{"formula": "ordered NaI₀.₂₅Cl₀.₇₅", "sg": "Pm3̄m", "xc": "PBE", "bulk modulus B [GPa]": 21}